{"compound": "clean Ge(100)-p(2×2) buckled-dimer surface after addition of 9.4 Cl atoms per nm²", "system": "recoil ejection of GeCl3 from the surface, whole GeCl₃ group kicked along the outward surface normal, 1 Ge–Ge bond to the surface, group's Ge atom 1.39 Å below the topmost atom, 1.28 nm² cell, 0 K", "method": "r2SCAN+rVV10 on r2SCAN geometries", "remark": "the same calculation in r2SCAN missed its lab check on differences between elements' cohesive energies", "frozen-fragment dissociation energy for loss of neutral GeCl₃ [eV]": 2.54}